Computed values

1. Sb2S2Se (space group R3m): r2SCAN+D3(BJ) volume 25.0 A^3/atom